substitutional Sb at the Ti site 4.6 Å below the Si/Ti-terminated C54-TiSi<sub>2</sub>(131) surface, axis convention a < b < c by rev-vdW-DF2 (remark: this method missed its lab check on pure metals) → substitution energy E<sub>sub</sub> with SbH<sub>3</sub> gas minus 3/2 H<sub>2</sub> as the Sb reservoir and solid Ti as the Ti reservoir 3.07 eV